First-principles data

Task: estimate the r2SCAN+rVV10 result for ErSeI (space group Pmmn).
Answer: density 6.05 g/cm³ and energy above competing phases -9 meV/atom

Q: What does anisotropic Eliashberg theory in r2SCAN give for BaNb5O8 (space group P4/m)?
A: The superconducting temperature by anisotropic Eliashberg theory in r2SCAN, with any correction for spin-orbit coupling is 0.5 K.

Q: What does DFT (r2SCAN) give for Sc4Ru7Ge6 (space group Im-3m)?
A: The net moment is 0.0 μB/atom.

Task: estimate the PBEsol, with HSE06's band energies result for InGeSe3 (space group P-31m).
Answer: acoustic phonons' share of the electrons' resistance, to the nearest 5% 15 %, momentum relaxation time of electrons 42 fs, electron mobility from full matrix elements, along the best axis 510 cm²/(V s), size of the Seebeck coefficient with 10¹⁸ electrons per cm³, by that model 250 μV/K, electrons' density-of-states mass on HSE06's bands 0.16 mₑ and electron mobility in the basal plane, where the crystal is tetragonal, trigonal or hexagonal 510 cm²/(V s)

Q: What does r2SCANh give for Rb2Ge2S5 (space group C2/c)?
A: The net moment is 0.0 μB/atom.

Task: estimate the DFT (r2SCAN) result for Y3Rh (space group Pnma) (non-spin-polarized).
Answer: volume 27 Å³/atom

Q: What does r2SCAN+U with the gap of HSE06, with independent particles give for Ca3FeMoO7 (space group Cm)?
A: The film's extinction coefficient k at 248 nm is 1.19 and the film's refractive index n at 248 nm is 2.18.

Q: What does r2SCAN+U+rVV10 give for Li2Mn2Si2O7 (space group Ama2)?
A: The density is 3.47 g/cm³ and the energy above competing phases is 32 meV/atom.

Task: estimate the DFT (r2SCAN) result for Cu4(SO4)Te (space group P2_13).
Answer: density 5.81 g/cm³, energy above competing phases 74 meV/atom and cohesive energy 3.90 eV/atom

Task: estimate the DFT (r2SCAN) result for ZrMo3N4 (space group Pm-3m).
Answer: chroma C* 15, lightness L* 82, redness a* 1, yellowness b* 15, least plasma energy over polarisations 4.85 eV and ratio of the second-greatest to the greatest of the three principal plasma energies 1

Q: What does r2SCAN with the gap of HSE06, with independent particles give for Zn2VO4 (space group Imma)?
A: The film's extinction coefficient k at 365 nm is 0.11 and the film's refractive index n at 365 nm is 2.33.

Q: What does r2SCAN+rVV10 give for the (10-13) facet of InSn2Te3 (space group P-3m1)?
A: The work function is 4.3 eV.

Task: estimate the HSEsol result for HgGaSbTe (space group R3m).
Answer: calculated band gap 0.3 eV

Q: What does G0W0@r2SCAN (with r2SCAN's spin-orbit coupling added) give for Lu2SiI2 (space group R-3m)?
A: The calculated least direct gap by G0W0 with spin-orbit coupling is 1.08 eV and the calculated excess of the least direct gap over the band gap by G0W0 with spin-orbit coupling is 0.49 eV.

Task: estimate the DFT (r2SCAN) result for the (010) surface of Ta5V (space group Cmmm).
Answer: surface energy 2.6 J/m2

Task: estimate the DFT (r2SCAN) result for zircon-type LuVO4.
Answer: net moment 0.0 μB/atom

Q: What does DFT (r2SCAN) give for MnNi6As (space group P4/mmm)?
A: The volume is 11 Å³/atom.

Q: What does r2SCAN+rVV10 give for ordered Mg0.25Cd0.75S (space group P-43m)?
A: The energy of formation is -1.0 eV/atom.

Task: estimate the Boltzmann equation in r2SCAN+rVV10 result for Lu2Se2S (space group Immm).
Answer: share of the lattice thermal conductivity that is tunnelling between modes at 300 K by the Boltzmann equation in r2SCAN 0.98 %, ratio of the best direction's lattice thermal conductivity to the worst's at 300 K by the Boltzmann equation in r2SCAN 2.46, lattice thermal conductivity in its worst direction at 300 K by the Boltzmann equation in r2SCAN 4.46 W/(m K), mean width of the phonons, as a share of their frequency, at 300 K by the Boltzmann equation in r2SCAN 1.21 % and mean lattice thermal conductivity at 300 K by the Boltzmann equation in r2SCAN 8.15 W/(m K)

Q: What does perturbation theory (r2SCAN) give for ordered ZnSnAs0.5P1.5 (space group C2)?
A: The electronic permittivity, as AMSET was given it is 11.2.

Q: What does DFT (r2SCAN) give for Ni5Al6 (space group Immm)?
A: The shear modulus is 83 GPa and the Young's modulus is 213 GPa.

Q: What does AMSET without the carriers' screening of phonons (r2SCAN's bands fitted to HSE06's, with spin-orbit coupling) give for CaZn2Te3 (space group Cc)?
A: The share of polar phonons in the pure crystal's scattering of electrons at 900 K is 91 %, the ratio of the best axis's peak power factor with electrons at 900 K by AMSET to the worst axis's at that doping is 13.3, the peak power factor with electrons at 900 K by AMSET along the best axis is 7.5 μW/(cm K²), the conductivity with 10¹⁹ electrons per cm³ at 900 K by AMSET is 63 S/cm and the mobility with 10¹⁹ electrons per cm³ at 900 K by AMSET is 39 cm²/(V s).

Task: estimate the isotropic Eliashberg theory in PBEsol result for CaZrAs2 (space group R-3m).
Answer: superconducting temperature by isotropic Eliashberg theory 0.0 K

Q: What does r2SCAN+rVV10 give for the (1 1 0) facet of ordered BaHf0.125Ti0.875O3 (space group I4mm)?
A: The surface energy is 1.6 J/m2.